Task: estimate the HSE06, on the structure from r2SCAN, of the electrons alone, at long wavelengths result for Fe2GeO4 in Fd-3m.
Answer: n 2.055 and birefringence 0.001

Q: What does HSE06, of the electrons alone, at long wavelengths give for rhombohedral AlLaO3?
A: The n is 2.041 and the birefringence is 0.017.
Measurements on it find a refractive index of 2 (single crystal, at 611 nm).

Q: What does HSE06, of the electrons alone, at long wavelengths give for Sr2Al2O5 in Pbca?
A: The n is 1.715 and the birefringence is 0.017.

Q: What does r2SCANh, of the electrons alone, at long wavelengths give for AlO6Ta2 in P21/c?
A: The n is 2.269 and the birefringence is 0.313.

Task: estimate the HSE06, on the structure from r2SCAN, of the electrons alone, at long wavelengths result for O7Ti2V2 in P-1.
Answer: n 2.375 and birefringence 0.138

Q: What does HSE06, on the structure from r2SCAN+U, of the electrons alone, at long wavelengths give for CoO6Pb2W in C2/m?
A: The n is 2.449 and the birefringence is 0.066.

Task: estimate the r2SCAN, of the electrons alone, at long wavelengths result for AlCOSc in P63mc.
Answer: n 2.650 and birefringence 0.400

Q: What does HSE06, of the electrons alone, at long wavelengths give for Cr2CuO4 in I41/amd?
A: The n is 2.266 and the birefringence is 0.066.